Computed values

Task: estimate the DFT (r2SCAN) result for Pb3SrTa2O9 (P-3m1).
Answer: electron effective mass 0.53 electron masses

Q: What does DFT (LDA) give for In2NbSbO8 (P2, #3)?
A: The electron effective mass is 0.38 electron masses.

Task: estimate the AK13 result for Pb5S2SeTe2 (I4mm, #107) ((110) in-plane biaxial strain of +3%, no out-of-plane cell relaxation).
Answer: electron effective mass 0.50 electron masses

Task: estimate the vdW-DF-cx result for InSeO3F (P-1, #2).
Answer: electron effective mass 0.77 electron masses

Q: What does DFT (r2SCAN) give for In4Al3As4P3 (R3m, #160) (at 1.5 GPa)?
A: The electron effective mass is 0.10 electron masses.

Task: estimate the DFT-PBEsol result for the lead cadmium sulfide PbCdS2 (P3m1, #156) (at 2 GPa).
Answer: electron effective mass 0.38 electron masses

Q: What does mBJ give for MgCdHg2Se4 (R3m)?
A: The electron effective mass is 0.11 electron masses.

Q: What does HISS give for CS2 (Cmce, #64) (at 3 GPa) (remark: doubtful)?
A: The electron effective mass is 0.88 electron masses.

Q: What does DFT (r2SCAN) give for the strontium lead niobium oxide SrPbNb4O12 (P2/m, #10) (fixed BaSrNb4O12 cell)?
A: The electron effective mass is 0.95 electron masses.

Task: estimate the LAK result for YAlO2S (P4mm, #99).
Answer: electron effective mass 0.53 electron masses

Q: What does hybrid DFT (HSE06) give for MgIn2Se2Te2 (C2) (-1.2% biaxial strain in the (001) plane)?
A: The electron effective mass is 0.18 electron masses.

Task: estimate the DFT (r2SCAN) result for Cd6S2Se3Te (Pm, #6) (uniaxial [001] strain of -0.8%).
Answer: electron effective mass 0.11 electron masses